Formula  Symmetry  System  Theory  Result
Mo₄Ta  I4/m  +3.6% (001) biaxial strain  EAM (force field)  E(ε) − E(0) 52.24 meV/atom; mean in-plane normal stress in the tension-positive convention 13.78 GPa
Lu₂SrS₂H₄  I4/mmm  uniaxial strain ∥ [100]: +0.5%  DFT-PBEsol  E(ε) − E(0) 0.159 meV/atom; uniaxial stress (+ tensile, − compressive) 0.724 GPa